DFT results

DFT-PBE run on PdMg3 (Pm-3m), (111) surface, 4.8 Å film (remark: doubtful: it includes the strain energy of another functional's geometry) finished: specific surface energy = 0.79 J/m2
DFT (LDA) run on TaMnIrAl (F-43m), (110) surface, 8.5 Å film (remark: doubtful) finished: specific surface energy = 2.92 J/m2
DFT-PBEsol run on tetragonal Bi1 Cs5 Sb2 Sr2 (I4mm), (100) facet, film 9.0 angstroms in thickness (remark: doubtful: it includes the strain energy of another functional's geometry) finished: specific surface energy = 0.27 J/m2
DFT-PBE run on tetragonal ordered HfTa0.5Nb0.5C2 (P4/mmm), (110) facet, film 11.4 angstroms in thickness finished: specific surface energy = 1.53 J/m2
MEAM (force field) run on Fe3Ni2 (Immm), (001) surface, 19.7 Å film finished: specific surface energy = 2.19 J/m2
DFT-PBE run on MgZrRuGa (F-43m), (110) surface, 4.5 Å film (remark: doubtful: it includes the strain energy of another functional's geometry) finished: specific surface energy = 1.38 J/m2
DFT-PBEsol run on PtPd (C2/m), (100) surface, 18.2 Å film (remark: doubtful: it includes the strain energy of another functional's geometry) finished: specific surface energy = 1.88 J/m2
PBE+D3(BJ) run on CsI3 (Pnma), (001) surface, 15.1 Å film (remark: doubtful: it includes the strain energy of another functional's geometry) finished: specific surface energy = 0.17 J/m2